Simulation summary

Calculations on an In atom (bonded to 5 O; to 6 O without the defect; 2.43 Å from the defect) at an O vacancy (charge +2; the missing O was bonded to 2 In and 1 Zn; nearest metals Zn at 2.1 Å, In at 2.2 Å, In at 2.4 Å, Ga at 3.1 Å and Ga at 3.4 Å) in amorphous InGaZnO4 with r2SCAN meta-GGA (remark: not checked against measurements; a learned potential made the glass; without the cell's charged background, about 0.2 eV higher per unit of positive charge; with the core hole its sign may differ) yield an initial-state In 1s binding-energy shift (relative to its element's mean in the defect-free film) of 0.15 eV and an initial-state In 1s binding-energy shift (relative to the same atom without the defect) of 0.63 eV.